| formula | symmetry | system | theory | remark | result |
|---|---|---|---|---|---|
| amorphous oxide of In and Zn in the atomic ratio 2:1 | - | Zn atom (neighbours O at 1.92, 1.95, 1.97 and 2.13 Å; nearest metal Zn at 2.69 Å; 2.83 Å from the defect) at interstitial H (charge +1; as a hydroxyl; nearest metals In at 2.7 Å, In at 2.8 Å, Zn at 2.8 Å, In at 2.9 Å and In at 3.1 Å) | r2SCAN | not checked against measurements; a learned potential made the glass; without the cell's charged background, about 0.2 eV higher per unit of positive charge; with the core hole its sign may differ | initial-state chemical shift of the Zn 1s binding energy from its mean in the defect-free film 0.52 eV; initial-state Zn 1s core-level binding energy shift relative to the same atom in the defect-free structure 0.27 eV |
| tetragonal (P42/nmc) Hf0.5Zr0.5O2 with Sr on 6.25% of the cation sites and compensating vacancies on 3.12% of the O sites | - | clamped to the polar phase's (001) plane at 0% biaxial strain, in its own lowest orientation, one quasi-random Hf15Zr15Sr2O62 cell | r2SCAN | the same calculation in r2SCAN+rVV10 missed its lab check; the tetragonal cell is distorted, and is tetragonal only on average | total energy difference with respect to the Pca2_1 ferroelectric film -4.1 meV per formula unit |
| bare Co(0001) | - | W atom (in Cl4W; bonded to 4 Cl, and to 5 Co of the surface) of reacted WCl6 (split into Cl4W (on Co) and 2 × Cl (on Co)), coverage 1.19 per nm² | RPBE ΔSCF on r2SCAN+rVV10 geometries | its lab check passed, but had no case like this; its calibration, in a metal, may not carry over; other products may be lower; about the mean of a spin-split line; less sure for a transition metal in a compound | W 4f7/2 binding energy (referenced to the Fermi level, calibrated to one measured line) 32.05 eV |
| interstitial H near the interface of SiO2 on the polar faces of 4H-SiC (model 3) | - | 4.9 Å into the 4H-SiC from interface 1, the Si face, (0001), of 4H-SiC against SiO2, bonded to 1 C + 1 Si at charge +1, bonded to 3 Si at charge -1 | HSE06 | one site in one model; this method missed its lab check | one third of the trace of the 1H hyperfine tensor A, atom with the most spin, charge state 0 1048.3 MHz |
| Hf₀.₅Zr₀.₅O₂ in the orthorhombic Pbcn structure with 6.25% Sr and 12.5% Nb substitution on the cation sublattice | - | cell and ions relaxed to zero stress, single Hf₁₃Zr₁₃Nb₄Sr₂O₆₄ SQS cell | r2SCAN | not checked against measurements | shortest axis of the pseudocubic unit cell 4.981 Å; intermediate axis length of the pseudocubic unit cell 5.219 Å; longest cell edge in the pseudocubic setting 5.675 Å |
| C on O's site with added H near the interface of amorphous HfO2 on amorphous InGaZnO4 | - | 3.1 Å into the amorphous InGaZnO4 from interface 1 | HSE06 | one site in one model; includes a wider rearrangement of the stack; an unsure charge correction; the passivant doesn't stay bonded at the defect; its depth differs with its charge; not checked against measurements | H binding energy at fixed charge state q = +6 (free-atom reference, positive = bound) -0.31 eV; binding energy with respect to atomic H (positive = exothermic binding) at EF = EV of amorphous InGaZnO₄ 5.88 eV; energy required to remove the H atom to a free atom, with the Fermi level at midgap of amorphous InGaZnO₄ 4.57 eV; dissociation energy for release of a free H atom, EF = E_CBM of a-InGaZnO₄ 3.26 eV |
| reaction ZrCp2Cl2* → ZrCpCl2* + (Cp)* on Si-terminated ZrSi2(021) (axes c < a < b) | - | - | optB88-vdW//rev-vdW-DF2 | the same calculation in rev-vdW-DF2 missed its lab check; the barrier may be far too high, as the path may not begin at the reactant's lowest pose; the saddle is mainly another motion than the bond's breaking | activation barrier relative to the adsorbed reactant 0.98 eV; ETS relative to the gas-phase reactant -0.22 eV |
| bare Re(0001) | - | ordered monolayer of the carboxylic acid C7H6O2 (R-COOH → RCOO* + ½ H2, R = phenyl), 5.08 molecules per nm², 2 per cell | BEEF-vdW on rev-vdW-DF2 geometries | this kind of calculation missed its lab check; such changes were mostly too negative | work function change upon coating -1.83 eV |
| H_i in a-In-Ga-Zn-O (In:Ga:Zn = 3:2:1) | - | number of atoms: 174, sample index: 5 | DD-PBE0 + transition-state theory with r2SCAN prefactors | a learned potential made the glass; the activation energy is too high, to judge by measurements | defect diffusivity at 100 °C in charge state +1, as log10(D in cm²/s) -14.3; defect diffusivity at 200 °C in charge state +1, as log10(D in cm²/s) -11.7 |
| a-Ga₂O₃ | - | H atom (neighbours Ga at 1.56 Å (which has 3 O); nearest O at 2.79 and 2.85 Å) at an O vacancy holding one H (charge 0; as H on metal; the missing O was bonded to 3 Ga; nearest metals Ga at 1.9 Å, Ga at 2.1 Å, Ga at 2.3 Å, Ga at 3.1 Å and Ga at 3.1 Å) | r2SCAN | a learned potential made the glass; this form is never the stable one in HSE06 | site-projected s spin magnetisation (PAW sphere) 0.003 electrons |
| amorphous oxide of Ga and Zn in the atomic ratio 1:1 | - | Ga atom (bonded to 5 O; 3.89 Å from the defect) at an O vacancy holding one H (charge -1; as H on metal; the missing O was bonded to 2 Ga and 1 Zn; nearest metals Zn at 1.7 Å, Ga at 1.9 Å, Zn at 2.5 Å, Zn at 3.0 Å and Ga at 3.1 Å) | HSE06 on r2SCAN geometries | such values missed their lab check; a learned potential made the glass; metals trap two of the electrons; includes a lasting rearrangement of the glass | ⁷¹Ga C_Q 21.0 MHz |
| Al₃Ni₂ | P-3m1 | vacancy-mediated migration of Ag, substituting for Al, as a complex with a vacant Al site | optB86b-vdW on r2SCAN geometries | not checked against measurements; an upper bound; activation energies built on it missed their lab check | migration barrier within the (001) plane 0.86 eV; upper limit on the migration energy for diffusion in all three dimensions 1.59 eV; highest saddle-point energy for solute jumps, relative to the most stable solute–vacancy pair 0.84 eV |
| monoclinic ZrO₂ | P2₁/c | defect pair of Sr substituting for Zr and a vacant O site, charge +1, spin 1/2, on the O site with 3 Zr at a mean 2.09 Å, about C1 symmetry, nucleus: Zr with 7 O at 2.04 to 2.19 Å, 2.17 Å from the atom with the most spin | DD-PBE0 on HSE06 geometries | this charge is never the stable one; the isotropic part lacks core polarization | anisotropic component (A∥ − A_iso)/2 of the ⁹¹Zr hyperfine tensor -0.74 MHz |
| pre-reactive complex in the gas-phase reaction of RhCl₃ with (CH₃)₃CNH₂ forming Rh((CH₃)₃CNH)Cl₂ and HCl | - | spin-zero state | PBE0-D3(BJ)//ωB97X-D3(BJ) | not checked against measurements; a ground state's spin is unsure | 298 K enthalpy referenced to the isolated reactants -182.4 kJ mol⁻¹ |
| Al(C₂H₅)₃Cl* + NiCl* -> Al(C₂H₅)₂Cl* + Ni(C₂H₅)Cl* on Al-terminated NiAl (100) | - | - | harmonic transition-state theory on rev-vdW-DF2 | this method missed its lab check on barriers; the saddle is only one stage's, and another may be higher; DFT didn't follow the whole path | base-10 logarithm of the per-site forward rate constant in s⁻¹ at 200 °C and unit coverages 6.7; base-10 logarithm of the per-site forward rate constant in s⁻¹ at 300 °C and unit coverages 7.7; base-10 logarithm of the per-site forward rate constant in s⁻¹ at 400 °C and unit coverages 8.4; 300 °C reverse rate constant per site at unit coverages, log10(k/s⁻¹) 1.4 |
| gas-phase ligand exchange between TiF₄ and GeH₄ to form TiHF₃ and GeH₃F | - | - | r2SCAN-D4//ωB97X-D3(BJ) | not checked against measurements | H(products) − H(reactants) at 298 K 157.5 kJ mol⁻¹ |
| gaseous CuCp(N2) | - | name: (cyclopentadienyl)(dinitrogen)copper | binary-encounter-Bethe (BEB) theory on G0W0 levels//ωB97X-D3(BJ) | not checked against measurements | 50 eV total electron ionisation (EI) cross-section 17.0 Å²; 70 eV total electron ionisation (EI) cross-section 18.5 Å²; 100 eV total electron ionisation (EI) cross-section 18.5 Å²; 200 eV total electron ionisation (EI) cross-section 15.7 Å²; 500 eV total electron ionisation (EI) cross-section 9.95 Å²; 1000 eV total electron ionisation (EI) cross-section 6.27 Å² |
| Cl-adsorbed GaN(10-10) (θ = 8.1 Cl/nm², initially adsorbate-free surface) | - | 0.99 nm² slab cell | rev-vdW-DF2//r2SCAN+rVV10 | a rebuilt layer, which a real surface needn't reach | ΔV_vac relative to the unmodified surface, referenced to the bulk-like potential in the slab interior 1.90 eV |
| alpha-Al₂O₃ | - | defect pair of C substituting for Al and Si substituting for Al, charge 0, atom: C with 3 O at 1.50 Å and 1 Al at 2.10 Å, part of the defect | r2SCAN ΔSCF | such values missed their lab check; less sure, as charge may have moved towards the hole | C 1s core-level binding energy shift relative to substitutional C on the Al site in charge state +1 -4.35 eV; final-state component of the C 1s CLS (vs. C_Al with q = +1) -0.03 eV |
| a-In₂O₃ | - | In atom (bonded to 5 O and 1 H; to 6 O without the defect; 1.95 Å from the defect) at an O vacancy holding one H (charge +1; as H on metal; the missing O was bonded to 3 In; nearest metals In at 2.1 Å, In at 2.2 Å, In at 2.3 Å, In at 3.1 Å and In at 3.2 Å) | r2SCAN | such values missed their lab check, which had only other elements; a learned potential made the glass; the sign means little, as η is near 1 | nuclear quadrupole interaction constant C_Q(¹¹⁵In) -89 MHz; EFG tensor asymmetry 0.97 |
| wurtzite AlN | - | defect pair of C substituting for N and Ga substituting for Al, charge 0, spin 1/2, about C1 symmetry, nucleus: Al with 3 N at 1.88 to 1.91 Å and 1 C at 1.94 Å, 1.94 Å from the atom with the most spin | HSE06 | the isotropic part lacks core polarization | ²⁷Al principal hyperfine constant Aii (smallest in magnitude) -14.1 MHz; principal ²⁷Al hyperfine coupling of second-largest magnitude -22.4 MHz; principal ²⁷Al hyperfine coupling of largest magnitude -23.4 MHz |
| α-cristobalite SiO₂(101) slab terminated by 4.9 single Si–OH groups per nm² of surface | - | etch step (*O)SiF2(CH3) + HCl(g) → *OH + SiClF2(CH3)(g) (HCl breaking the last Si-O back bond), A_cell = 1.63 nm² | r2SCAN+rVV10 | - | Δμ⊥ per cell (outward positive, post-step minus pre-step surface, any gas product gone) -0.14 e Å |
| amorphous oxide of In and Ga in the atomic ratio 3:1 | - | O atom (bonded to 1 In and 3 Ga; 3.38 Å from the defect) at an O vacancy (charge 0; the missing O was bonded to 3 In and 1 Ga; nearest metals In at 1.8 Å, In at 2.0 Å, Ga at 2.1 Å, In at 2.7 Å and Ga at 3.7 Å) | r2SCAN | such values missed their lab check; a learned potential made the glass; it may ionize in a larger cell | C_Q (e²qQ/h) of ¹⁷O 3.04 MHz; EFG tensor asymmetry 0.28 |
| diffusion of O along the Cu(111)–TaN(0001) coincidence boundary, with N-terminated WC-type TaN | - | lattices matched 4:3 by surface cells, in-plane rotation 30°, TaN lattice strained to fit by -0.6% and -0.6% | RPBE | the same calculation in r2SCAN missed its lab check; an idealized interface | Em(O_i) along [-101] 0.50 eV; Em(O_i) along [1-21] 0.50 eV |
| diamond cubic Si | Fd-3m | Zn on Si's site next to Zn on Si's site, net spin 2 μB at charge 0 and 1 μB at charge -1 | r2SCAN | the spin is unsure; a lower electronic state was found; such values missed their lab check | reorganization energy in charge state 0, from the optimized geometry of charge state -1 0.03 eV; mean number of phonons emitted (Huang–Rhys factor) on relaxing in charge state 0 from the charge -1 geometry 1.1; effective phonon energy ħΩ in charge state 0, along the 0/-1 configuration coordinate 24 meV; reorganization energy in charge state -1, from the optimized geometry of charge state 0 0.03 eV; mean number of phonons emitted (Huang–Rhys factor) on relaxing in charge state -1 from the charge 0 geometry 1.1; effective phonon energy ħΩ in charge state -1, along the 0/-1 configuration coordinate 24 meV |
| pristine W(110) | - | band of the in-plane vibration of H bonded to three W (mixed with the up-and-down vibration of H bonded to three W; the higher in wavenumber of 2 such; one mode per cell) at the reacting site after the step EtSH → SEt* + H* (EtSH dissociates at a bond to H), 1.1 nm² per periodic cell | r2SCAN+rVV10 | such values missed their lab check in r2SCAN+rVV10; the product may have lower forms | harmonic vibrational frequency 920 1/cm; harmonic band position after H → D exchange 651 1/cm |
| V_O defect in amorphous Ga-Sn oxide, Ga/Sn = 1/1 | - | mean across sites, EF at CBM, reservoir ½O₂ | HSE06 | a learned potential made the glass; not checked against measurements; some of its traps are shallow in r2SCAN, and may ionise in a larger cell; at some sites another trap is over 1 eV lower | formation energy in charge state 0 3.17 eV |
| SiMe3(OMe) adsorbed on bare monoclinic HfO2(-111) | - | coverage 0.76 per nm², intact | r2SCAN+rVV10 | - | q_ads (Bader, net) 0.04 e; change in vacuum level on adsorption -0.94 eV |
| As₂Se₃ (amorphous) | - | one CO2 molecule, diffusion bottleneck in a single cell, its center 1.16 Å from the closest atom of the guest-free glass, closest contact d(O–As) = 2.84 Å | rev-vdW-DF2 on r2SCAN+rVV10 geometries | not checked against measurements; a learned potential made the glass | permeation barrier (highest point on the lowest-barrier path through the glass, relative to the free gas) 0.78 eV; percolation barrier for diffusion through the glass, measured from the deepest site 0.75 eV |
| splitting of surface-bound SiH₃Cl into surface-bound SiH₃ and Cl on the Co/Si-terminated (100) face of CoSi already carrying 3.4 CH₂CHCH₂ adsorbates per square nanometer | - | slab cell with a surface area of 1.17 nm² | optB88-vdW//rev-vdW-DF2 | the same calculation in rev-vdW-DF2 missed its lab check on clean surfaces' barriers; the layer rearranges into a higher form than its reference, and a lower one may exist | Ea,rev (from separately adsorbed products) 0.92 eV; ETS relative to the gas-phase reactant -0.19 eV; coverage-induced shift of the transition-state energy from its clean-surface value, both relative to the gas phase 0.92 eV |
| bare rutile SnO2(110) | - | ordered monolayer of the phosphonic acid C6H2F5O3P (R-PO(OH)2 → RPO3H* + H*, R = pentafluorophenyl, H* on a surface anion), 2.33 molecules per nm², 1 per cell | rev-vdW-DF2 | sensitive to the slab's thickness; protons moved, so the layer isn't quite the equation's product | mean number of adsorbate–substrate bonds 2 per molecule; average length of the bonds between the molecule's oxygen and surface tin 2.06 Å |
| otherwise clean Si₀.₅Ge₀.₅(001)-(2×1) coherently strained to Si (−2.0% strain) | - | reaction SnH2* → SnH* + H* (decomposition of an adsorbed fragment; the group's H moves to a surface Ge atom that is bonded to its site) bridging neighbouring atoms of two dimers in one row (Si and Si), in-plane supercell area 2.36 nm² | r2SCAN+rVV10 | one random arrangement of the alloy | transition-state interatomic distance of the H–Ge bond made in the reaction 2.13 Å; d(Sn–H) at the TS (bond cleaved) 1.88 Å; lower bound on the imaginary mode frequency at the first-order saddle point 253 1/cm |